DFT results

Compound, System, Theory, Remark, Unit-cell parameter a [Å]
"cubic rocksalt (B1) GaN with beryllium and silicon substituting 4.17% and 4.17% of the cations, respectively", "stress-free, one quasi-random Ga44Be2Si2N48 cell", DFT-LDA, not checked against measurements, 4.168